Simulation summary

Crystal	Space group	Functional	Result
SrMg₂Rh₂B	P4/mmm, tetragonal	r2SCAN	mean Bader basin volume V_Bader of Sr 21.2 Å³; mean Bader basin volume V_Bader of Mg 10.3 Å³; mean Bader basin volume V_Bader of Rh 26.3 Å³; mean Bader basin volume V_Bader of B 10.7 Å³
Sc₃Ni₂IrAl₃	P-62m, hexagonal	r2SCAN	mean Bader basin volume V_Bader of Sc 11.2 Å³; mean Bader basin volume V_Bader of Ni 25.1 Å³; mean Bader basin volume V_Bader of Ir 34.6 Å³; mean Bader basin volume V_Bader of Al 9.8 Å³
Rb5KF7	Cmcm	r2SCAN	mean Bader basin volume V_Bader of Rb 26.7 Å³; mean Bader basin volume V_Bader of K 20.6 Å³; mean Bader basin volume V_Bader of F 18.4 Å³
V5Pt4Ga	P4/mmm	r2SCAN	mean Bader basin volume V_Bader of V 10.3 Å³; mean Bader basin volume V_Bader of Pt 18.6 Å³; mean Bader basin volume V_Bader of Ga 16.6 Å³
Bi₄O₄Se₃	Amm2, orthorhombic	r2SCAN	mean Bader basin volume V_Bader of Bi 19.6 Å³; mean Bader basin volume V_Bader of O 13.6 Å³; mean Bader basin volume V_Bader of Se 28.5 Å³
Mg₁₄CrAl	Amm2, orthorhombic	r2SCAN	mean Bader basin volume V_Bader of Mg 13.0 Å³; mean Bader basin volume V_Bader of Cr 50.1 Å³; mean Bader basin volume V_Bader of Al 52.7 Å³
Sc₄ZrP₅	Immm, orthorhombic	r2SCAN	mean Bader basin volume V_Bader of Sc 10.5 Å³; mean Bader basin volume V_Bader of Zr 13.5 Å³; mean Bader basin volume V_Bader of P 26.2 Å³
HfNTe	Pmmn, orthorhombic	r2SCAN+rVV10	mean Bader basin volume V_Bader of Hf 12.0 Å³; mean Bader basin volume V_Bader of N 14.4 Å³; mean Bader basin volume V_Bader of Te 43.8 Å³
Ag2As2Se5	C2/m	r2SCAN+rVV10	mean Bader basin volume V_Bader of Ag 19.8 Å³; mean Bader basin volume V_Bader of As 24.5 Å³; mean Bader basin volume V_Bader of Se 28.1 Å³
Li2ScPaSe4	P2/m	r2SCAN	mean Bader basin volume V_Bader of Li 4.0 Å³; mean Bader basin volume V_Bader of Sc 11.4 Å³; mean Bader basin volume V_Bader of Pa 21.6 Å³; mean Bader basin volume V_Bader of Se 34.0 Å³
La₂MnScS₅	Cmc2₁, orthorhombic	r2SCAN	mean Bader basin volume V_Bader of La 21.0 Å³; mean Bader basin volume V_Bader of Mn 12.4 Å³; mean Bader basin volume V_Bader of Sc 10.6 Å³; mean Bader basin volume V_Bader of S 26.1 Å³
LiPb₂BiTe₄	P2/m, monoclinic	r2SCAN+rVV10	mean Bader basin volume V_Bader of Li 4.4 Å³; mean Bader basin volume V_Bader of Pb 27.2 Å³; mean Bader basin volume V_Bader of Bi 26.7 Å³; mean Bader basin volume V_Bader of Te 42.0 Å³